[DFT (PBEsol)] rhombohedral Hg2Zn4S5Se (R3m, No. 160), (0001) in-plane biaxial strain of -1% (remark: without LO-TO splitting): highest zone-center phonon = 337 cm-1